DFT results

α-quartz SiO2 in P3221, C on Si's site next to Ge on Si's site, net spin 1 μB at charge +1 and 0 μB at charge 0 by HISS (remark: such values missed their lab check) → photon energy of vertical emission on electron capture at charge +1, if radiative 4.43 eV, vertical absorption energy for exciting a valence band electron to the defect at charge +1 4.55 eV
HfO2 in Pca21, W on Hf's site, net spin 0 μB at charge +2 and 1 μB at charge +1 by DD-r2SCAN (remark: such values missed their lab check) → photon energy of vertical emission on electron capture at charge +2, if radiative 2.55 eV, vertical photoionization energy for electron emission from charge state +1 4.58 eV, vertical emission energy for radiative capture of a hole by the defect in charge state +1 2.29 eV, vertical absorption energy for exciting a valence band electron to the defect at charge +2 4.32 eV
alpha-Al2O3 in R-3c, substitutional C impurity at the O site, overall spin moment 1 μB when the defect charge is -1, 0 μB when it is -2, metastable arrangement when it is -1 by HISS (remark: such values missed their lab check) → photon energy of vertical emission on electron capture at charge -1, if radiative 3.02 eV, vertical photoionization energy for electron emission from charge state -2 6.01 eV, vertical emission energy for radiative capture of a hole by the defect in charge state -2 3.44 eV, vertical absorption energy for exciting a valence band electron to the defect at charge -1 6.42 eV
cubic Y2O3 in Ia-3, substitutional Al impurity at the Y site, Y site type: 6 × O at mean 2.28 Å, spin polarization 2 μB at q = +2 and 1 μB at q = +1 by hybrid DFT (HSE06) (remark: such energies were too low in their lab check) → photon energy of vertical emission on electron capture at charge +2, if radiative 3.86 eV
monoclinic ZrO2 in P2_1/c, substitutional C impurity at the O site, on O bonded to 3 Zr at 2.09 Å on average, magnetization 2 μB per cell at charge +2 and 1 μB per cell at charge +1, not the lowest-energy form at charge +2 by DFT (r2SCAN) (remark: one charge is never the lowest (negative U); such energies were too low in their lab check) → photon energy of vertical emission on electron capture at charge +2, if radiative 1.28 eV, vertical photoionization energy for electron emission from charge state +1 3.10 eV